DFT results

## Li1 Mg7 [P-6m2]
LAK results
DOS within ~0.4 eV of EF: 0.337 states/eV per atom

## C3 Hf1 Nb1 Ta1 [P3m1], zirconium replacing tantalum, 1-in-4 replacement
r2SCAN results
DOS within ~0.4 eV of EF: 0.261 states/eV per atom

## C1 Ge1 Si2 [Pmn2_1], aluminum replacing silicon (3-fold site), x_Al = 12.5%
LDA results
DOS within ~0.4 eV of EF: 0.108 states/eV per atom

## A15 V3Ga [Pm-3n]
BLYP results
remark: doubtful
DOS within ~0.4 eV of EF: 1.493 states/eV per atom
spin polarisation near the Fermi level: -2.47 %

## ordered Sc0.5Ga0.5N [P4/mmm]
RPBE results
DOS within ~0.4 eV of EF: 0.024 states/eV per atom

## C2 Nb1 Si1 Ta2 [I4mm], hafnium replacing niobium, 1-in-5 replacement
BLYP results
DOS within ~0.4 eV of EF: 0.344 states/eV per atom

## B4 Ge1 Li1 [Pmmm], neutral antisite lithium on the germanium sublattice, calculated in a cell of 24 atoms
r2SCAN results
DOS within ~0.4 eV of EF: 0.230 states/eV per atom

## Ba2 Hg3 O14 Pd7 [C2/m]
r2SCAN results
DOS within ~0.4 eV of EF: 0.152 states/eV per atom

## ordered In0.5Al0.5As0.5Sb0.5 [R3m], germanium replacing arsenic, 1-in-7 replacement
PBEsol results
DOS within ~0.4 eV of EF: 0.132 states/eV per atom

## W2V2S5Te3 [Cm], neutral S vacancy (site 2 of 5), 24-atom cell
PBEsol results
DOS within ~0.4 eV of EF: 0.519 states/eV per atom
spin polarisation near the Fermi level: -2.82 %
net magnetic moment of the simulation cell (spin only): 1.461 μ_B
maximum site-projected spin moment: 0.656 μ_B

## Ag1 Cr4 In1 Se8 [F-43m], neutral antisite silver on the chromium sublattice, calculated in a cell of 28 atoms
PBEsol results
remark: doubtful
DOS within ~0.4 eV of EF: 0.263 states/eV per atom
spin polarisation near the Fermi level: 48.65 %

## Ni1 Pt3 Si4 [Pm], germanium replacing silicon (next to 2 Ni and 4 Pt), 1-in-16 replacement
PBE results
DOS within ~0.4 eV of EF: 0.283 states/eV per atom

## Pt3NiSiGe3 [Pm]
r2SCAN+rVV10 results
DOS within ~0.4 eV of EF: 0.279 states/eV per atom

## Al4 Cd1 [R-3m], neutral cadmium monovacancy, calculated in a cell of 35 atoms
r2SCAN results
DOS within ~0.4 eV of EF: 0.354 states/eV per atom

## 1H-CaAlSi, germanium replacing silicon, 1-in-8 replacement
PBE results
DOS within ~0.4 eV of EF: 0.356 states/eV per atom

## covellite copper(II) sulfide [P6_3/mmc]
PBE+D3 results
DOS within ~0.4 eV of EF: 0.319 states/eV per atom

## δ′-NbN [P63/mmc]
optB88-vdW results
DOS within ~0.4 eV of EF: 0.203 states/eV per atom

## Al1 C1 Nb1 Ti1 [P-6m2], tin replacing aluminum (next to 6 Al and 6 Ti), x_Sn = 25%
PBEsol results
DOS within ~0.4 eV of EF: 0.366 states/eV per atom

## hcp Ru [P63/mmc]
PBEsol results
DOS within ~0.4 eV of EF: 0.785 states/eV per atom

## C3 Mo2 Ti2 [R3m], neutral carbon monovacancy (site 2 of 3), calculated in a cell of 28 atoms
LDA results
DOS within ~0.4 eV of EF: 0.563 states/eV per atom

## As1 Nb1 Si1 [P4/nmm]
SCAN results
DOS within ~0.4 eV of EF: 0.216 states/eV per atom

## ordered Hf0.5Zr0.5STe [Pm], neutral interstitial hydrogen atom, calculated in a cell of 24 atoms
LDA results
DOS within ~0.4 eV of EF: 0.314 states/eV per atom

## ordered Ta0.4Nb0.6N [P-6m2]
PBE results
DOS within ~0.4 eV of EF: 0.098 states/eV per atom

## Ga5 N2 P1 Sb2 [Cm]
PBE results
DOS within ~0.4 eV of EF: 0.163 states/eV per atom

## Mo1 Nb1 Se2 Te2 [P-6m2], vanadium replacing niobium, x_V = 25%
vdW-DF results
remark: doubtful
DOS within ~0.4 eV of EF: 0.445 states/eV per atom
spin polarisation near the Fermi level: -14.21 %

## Al1 C1 N1 W1 [P3m1]
PBE results
DOS within ~0.4 eV of EF: 0.307 states/eV per atom

## D019 ZrNi3, platinum replacing nickel, 1-in-18 replacement
optB88-vdW results
DOS within ~0.4 eV of EF: 0.363 states/eV per atom

## Mo1 Si6 W2 [Fmmm], germanium replacing silicon (next to 3 Mo, 5 Si and 2 W), 1-in-18 replacement
r2SCAN results
DOS within ~0.4 eV of EF: 0.102 states/eV per atom

## As1 Ga2 N1 [R3m], silicon replacing arsenic, 1-in-7 replacement
r2SCAN results
DOS within ~0.4 eV of EF: 0.133 states/eV per atom

## WMoCSi [Pmm2], under +0.5% of biaxial strain in the (100) plane (on the ordered crystal's own axes)
PBE results
DOS within ~0.4 eV of EF: 0.488 states/eV per atom

## Al8 Mo1 Ti3 [Amm2]
r2SCAN results
DOS within ~0.4 eV of EF: 0.489 states/eV per atom

## Bi2 Ca1 Pb1 [P4/mmm], silver replacing lead, x_Ag = 25%
r2SCAN results
DOS within ~0.4 eV of EF: 0.446 states/eV per atom